DFT results

At the Hartree-Fock level, K2Na2OSe (P4mm, tetragonal) shows a frequency of the highest optical mode at Γ in the computed cell of 286.0 cm-1. At the HSE06 hybrid DFT level, CdPb2HgSTe3 (Pm, monoclinic) shows a frequency of the highest optical mode at Γ in the computed cell of 260.0 cm-1. According to HSE06 hybrid DFT, GaSc3AlN5 (P1) has a frequency of the highest optical mode at Γ in the computed cell of 655.5 cm-1 and an energy of mixing ΔE_mix (reference states: GaAl4N5 and GaSc4N5, both in space group I-4) of 35.77 meV per atom. According to r2SCAN meta-GGA, K4PdPtS4 (Cm, monoclinic) has a frequency of the highest optical mode at Γ in the computed cell of 351.5 cm-1 and an energy of mixing ΔE_mix (reference states: K2PdS2 and K2PtS2, both in space group Cmc21) of 0.019 meV per atom. At the MACE-MPA-0 (machine-learned potential) level, CrCu4 (C2/m, monoclinic) shows a frequency of the highest optical mode at Γ in the computed cell of 241.0 cm-1. At the r2SCAN meta-GGA level, CrAl3Ga (R-3m, rhombohedral) shows a frequency of the highest optical mode at Γ in the computed cell of 425.5 cm-1. According to DFT (PBEsol), Cd4Hg2Se2TeS3 (C2, monoclinic) (remark: doubtful: it relaxed to a cell whose proportions differ from the given one's by over 8%) has a frequency of the highest optical mode at Γ in the computed cell of 269.2 cm-1 and an energy of mixing ΔE_mix (reference states: Cd2HgSeTe2 and Cd2HgSeS2, both in space group Imm2) of 17.01 meV per atom. According to r2SCAN meta-GGA, RbKHgSe (I-4m2, tetragonal) has a frequency of the highest optical mode at Γ in the computed cell of 113.7 cm-1. According to MEAM (force field), MnNi (Pmmn, orthorhombic) has a frequency of the highest optical mode at Γ in the computed cell of 274.1 cm-1. According to MACE-MPA-0 (machine-learned potential), Mg4NbS3O2 (Cm) has a frequency of the highest optical mode at Γ in the computed cell of 434.1 cm-1. At the r2SCAN meta-GGA level, SnGeSSe (Cm, monoclinic) shows a frequency of the highest optical mode at Γ in the computed cell of 237.0 cm-1. According to r²SCAN+D3(BJ), HfSn3S8 (P-3m1) has a frequency of the highest optical mode at Γ in the computed cell of 339.5 cm-1 and an energy of mixing ΔE_mix (reference states: HfS2 and SnS2, both in space group P-3m1) of 47.98 meV per atom.